Calculated properties

| Formula | Symmetry | Theory | Calculated electronic band gap [eV] |
|---|---|---|---|
| Cd2STe | R3m | r²SCAN | 0.5 |